Simulation summary

We ran transition-state theory on RPBE//r2SCAN+rVV10 on the reaction GeCl2(g) + H* → GeHCl2* (insertion in a surface bond) at a surface Ge atom on H/Ge(111) (surface supercell of 1.25 nm²) (remark: not checked against measurements) and found that its log10 of the reaction rate per free site in s⁻¹ from the gas at 1 Torr and 300 °C is -9.7, its log10 of the reaction rate per free site in s⁻¹ from the gas at 1 Torr and 400 °C is -8.1 and its log10 of the reaction rate per free site in s⁻¹ from the gas at 1 Torr and 500 °C is -6.8.
We ran PBEsol on HSE06 geometries on an Ir_Ga center in β-Ga₂O₃ (#12) (charge +1, spin 1/2, on the Ga site with 6 O at a mean 2.00 Å, about Cs symmetry, nucleus: Ga with 6 O at 1.92 to 2.10 Å, 3.1 Å from the atom with the most spin, mean of 2 alike) and found that its ⁶⁹Ga quadrupolar coupling constant CQ is 11.4 MHz and its spin density integrated over the atom's Voronoi cell is 0.000 electrons.
When Ge diffusion by exchange with a vacancy in TaB₂ (#191) (on the Ta sublattice, in a pair with one Ta vacancy) is calculated with PBEsol on r2SCAN geometries (remark: not checked against measurements; activation energies built on it missed their lab check), the activation energy for migration within the (001) plane is 4.88 eV, the upper-bound activation energy for migration in three dimensions is 8.37 eV and the peak energy of the highest impurity–vacancy exchange step, measured from the most strongly bound impurity–vacancy pair is 0.95 eV.
We ran LAK on r2SCAN geometries on an O atom (bonded to 1 Ga and 3 Zn; 2.60 Å from the defect) at interstitial H (charge -1; as H on metal; nearest metals Zn at 1.7 Å, Ga at 1.8 Å, Zn at 2.2 Å, Zn at 3.0 Å and Zn at 3.1 Å) in amorphous gallium-zinc oxide (1:5 Ga:Zn) (remark: such values missed their lab check; a learned potential made the glass; usually not the lowest form at this charge; the sign means little, as η is near 1) and found that its nuclear quadrupole coupling constant C_Q of ¹⁷O is -2.38 MHz.